DFT results

amorphous HfO2 with 6.7 OH per nm², reaction O-H* + HfCpCl3 → O-HfCl3* + CpH (HfCpCl3 = trichloro(cyclopentadienyl)hafnium) at a full inhibitor layer of acetic acid (bound by AcOH + OH* → C2H3O2* + H2O; 6.7 per nm²), less one molecule per cell,, 1.19 nm² cell by r2SCAN+rVV10 (remark: not checked against measurements; a lower path may exist; a surface atom is drawn up, over an unknown barrier; an unconfirmed saddle; one patch of a glass that a learned potential made; the top may be a constrained point on the way into the layer) → transition-state level, with the zero of energy at the separated reactants 0.79 eV, ΔE‡ (from the adsorbed state) 1.93 eV, change in transition-state energy on inhibition, inhibited minus uninhibited, most favourable site on each surface 2.03 eV
clean Ru(0001) surface, reaction Ru(tmm)(CO)3 → Ru(tmm)(CO)2* + CO* (Ru(tmm)(CO)3 = tricarbonyl(trimethylenemethane)ruthenium) at a full inhibitor layer of dichlorodimethylsilane (bound by SiMe2Cl2 → SiC2H5Cl2* + ½ H2; 2.5 per nm²), less one molecule per cell,, lateral cell area: 1.57 nm² by rev-vdW-DF2//r2SCAN+rVV10 (remark: not checked against measurements; the inhibitors move aside, over an unknown barrier) → transition-state level, with the zero of energy at the separated reactants -3.43 eV, change in transition-state energy on inhibition, inhibited minus uninhibited, most favourable site on each surface -0.09 eV, ΔE_rxn (separated reactants → adsorbed products) -3.52 eV
a-SiO₂ with an OH site density of 4.1 sites/nm², reaction [C8H17O3P]H* + HfCl4 → [C8H17O3P]HfCl3* + HCl at a full inhibitor layer of octylphosphonic acid (bound by OctPO3H2 + OH* → PC8H18O3* + H2O; 4.1 per nm²), less one molecule per cell,, lateral cell area: 1.45 nm² by r2SCAN+rVV10 (remark: not checked against measurements; a higher saddle may lie on the way; from a constrained structure, not a true saddle; one patch of a glass that a learned potential made; the products lie above the transition state; the reference layer relaxed to a lower form; the slab has a lower form) → transition-state level, with the zero of energy at the separated reactants -0.33 eV
clean Cu(111) surface, reaction Ru(tmm)(CO)3 → Ru(tmm)(CO)2* + CO* (Ru(tmm)(CO)3 = tricarbonyl(trimethylenemethane)ruthenium) at a full inhibitor layer of 1-hexene (bound by BuCHCH2 → C6H11* + ½ H2; 2.7 per nm²), less one molecule per cell,, lateral cell area: 1.48 nm² by rev-vdW-DF2//r2SCAN+rVV10 (remark: not checked against measurements; an unconfirmed saddle; the inhibitors move aside, over an unknown barrier) → transition-state level, with the zero of energy at the separated reactants 0.00 eV, ΔE‡ (from the adsorbed state) 0.46 eV, change in transition-state energy on inhibition, inhibited minus uninhibited, most favourable site on each surface 0.05 eV
W(110), with half a layer of O in threefold hollows (2×1), reaction Ru(EtCp)2 → C14H17Ru* + H* (by C-H scission, on the surface's metal atoms; Ru(EtCp)2 = bis(ethylcyclopentadienyl)ruthenium) at a full inhibitor layer of aniline (bound by aniline → C6H6N* + ½ H2; 3.5 per nm²), 1.70 nm² cell by optB88-vdW//r2SCAN+rVV10 (remark: not checked against measurements; an unconfirmed saddle; the inhibitors move aside, over an unknown barrier) → transition-state level, with the zero of energy at the separated reactants 1.85 eV, ΔE‡ (from the adsorbed state) 2.51 eV, change in transition-state energy on inhibition, inhibited minus uninhibited, most favourable site on each surface 2.25 eV
bare TiN(100), reaction C8H17S* + H2 → OctSH + H* at a full inhibitor layer of 1-octanethiol (bound by OctSH → C8H17S* + ½ H2; 5.6 per nm²), 1.78 nm² cell by RPBE//r2SCAN+rVV10 (remark: r2SCAN+rVV10 missed its lab check on layers' densities and losses; a higher saddle may lie on the way) → transition-state level, with the zero of energy at the separated reactants 1.22 eV, max ΔE‡ from a minimum on the path 0.54 eV